DFT results

Formula; System; Functional; Remark; Result
pristine W(100); one impact of a neutral 25 eV He atom, perpendicular impact on a slab at 0 K, lateral offsets of 0.81 Å from an uppermost W and 1.67 Å from W lying 1.5 Å below the top, depth positive below the highest host atom; r2SCAN molecular dynamics; one trajectory, not a mean; "total kinetic energy of the slab atoms after 48 fs 5.96 eV; total kinetic energy of the slab atoms after 91.5 fs 3.92 eV; total kinetic energy of the slab atoms after 175.5 fs 2.50 eV"
pristine Pt(111); one impact of a neutral 6.8 eV Xe atom, θi = 45° from the normal, impact parameters b1 = 1.63 Å and b2 = 1.95 Å (both top-layer Pt), Ts = 0 K, depth = 0 at the topmost host atom, negative above; r2SCAN molecular dynamics; one trajectory, not a mean; "total kinetic energy of the slab atoms after 1.3 fs 0.00 eV; total kinetic energy of the slab atoms after 24 fs 0.00 eV; total kinetic energy of the slab atoms after 44.4 fs 0.00 eV; total kinetic energy of the slab atoms after 64.8 fs 0.00 eV; total kinetic energy of the slab atoms after 85.5 fs 0.01 eV; total kinetic energy of the slab atoms after 107.2 fs 0.07 eV"
clean Si(100)-p(2×2) (buckled dimers) + 10.2 Cl/nm²; one impact of a neutral 25 eV Ar atom, incident along the normal, aimed at a point 0.1 Å from the highest atom, which is Cl, on a line that passes 0.10 Å from Cl 1.0 Å above the top and 1.68 Å from Si at the top, slab at 0 K, depths below the host's highest atom, negative above it; r2SCAN molecular dynamics; one trajectory, not a mean; "total kinetic energy of the slab atoms after 1.2 fs 0.00 eV; total kinetic energy of the slab atoms after 7.1 fs 0.00 eV; total kinetic energy of the slab atoms after 13.1 fs 0.02 eV; total kinetic energy of the slab atoms after 19.5 fs 0.97 eV; total kinetic energy of the slab atoms after 24.4 fs 6.37 eV; total kinetic energy of the slab atoms after 46.1 fs 18.76 eV"